Computed values

amorphous InGaZnO4 of low density (5.53 g/cm³), O atom (bonded to 2 Ga and 1 Zn at 1.83 to 1.94 Å), defect-free, quenched sample 1 by LAK on r2SCAN geometries (remark: such values missed their lab check; a learned potential made the glass) -> quadrupole coupling C_Q of ¹⁷O 4.59 MHz
amorphous InGaZnO_x (In/Ga/Zn molar ratio 5/1/6), O atom (bonded to 1 In and 3 Zn at 1.93 to 2.43 Å), defect-free, quenched sample 2 by r²SCAN (remark: such values missed their lab check; a learned potential made the glass) -> quadrupole coupling C_Q of ¹⁷O -2.46 MHz, field-gradient asymmetry η 0.80